Simulation summary

## wurtzite AlN (space group P63mc), Ti on Al's site next to Zr on Al's site, charge 0, spin 1, about Cs symmetry
PBEsol on HSE06 geometries results
remark: the ground state is unsure
sum of Al atomic spin populations: 0.23 electrons
sum of N atomic spin populations: 0.38 electrons
sum of Ti atomic spin populations: 0.96 electrons
sum of Zr atomic spin populations: 0.43 electrons

## α-Al2O3 (space group R-3c), C on Al's site next to Y on Al's site, charge +2, spin 1/2, about C1 symmetry
HSE06 hybrid DFT results
sum of Al atomic spin populations: -0.02 electrons
sum of C atomic spin populations: 0.00 electrons
sum of O atomic spin populations: 1.02 electrons
sum of Y atomic spin populations: 0.00 electrons